Simulation summary

Task: estimate the HSE06 result for AlLaBa2Te5 [Cmc21].
Answer: theoretical minimum direct energy gap 1.65 eV, theoretical energy gap including spin-orbit interaction 1.41 eV and theoretical minimum direct band gap with spin-orbit coupling 1.41 eV

Q: What does HSE06 give for C7H13ClOPdS [P-1]?
A: The theoretical minimum direct energy gap is 3.39 eV and the theoretical energy gap including spin-orbit interaction is 3.34 eV.